Computed values

| compound | system | theory | bond length between germanium and the ligand's alcohol O [Å] | Ge–O_carboxyl bond distance [Å] | smallest Ge–O bond length to a hydroxido ligand [Å] | d_max(Ge–OH) [Å] |
|---|---|---|---|---|---|---|
| aqueous [Ge(C3H4O3)(OH)3]⁻ ion | trigonal bipyramidal, singlet, ligand bound by 1 alcohol O and 1 carboxyl O; ligand, in any protonation state: L-lactate | B3LYP-D4/C-PCM with no outer waters | 1.821 | 2.025 | 1.804 | 1.840 |